Ag2Al2TeS3 [C2, monoclinic], tellurium monovacancy (V_Te) by r2SCAN with HSE06 band edges => trap level E_t − E_v (2+/0) 0.94 eV, trap depth E_c − E_t (2+/0) 1.66 eV, trap level E_t − E_v (0/-) 1.93 eV, trap depth E_c − E_t (0/-) 0.67 eV, trap level E_t − E_v (-/2-) 2.31 eV, trap depth E_c − E_t (-/2-) 0.29 eV
K2NiF4-type dicalcium silicate, calcium-site lithium (Li_Ca) by DD-RSH-CAM (remark: further charges may be stable) => trap level E_t − E_v (+/0) 1.43 eV, trap depth E_c − E_t (+/0) 6.50 eV, trap level E_t − E_v (0/-) 1.47 eV, trap depth E_c − E_t (0/-) 6.46 eV